Computed values

r2SCAN+rVV10 gives lanthanum and fluorine co-doped monoclinic HfO$_{2}$ (P21/c) with cation-site and anion-site dopant fractions of 12.5% and 6.25% respectively (stress-free, Hf$_{28}$La$_{4}$O$_{60}$F$_{4}$ SQS supercell, one configuration) a mean bond length of F of 2.250 Å.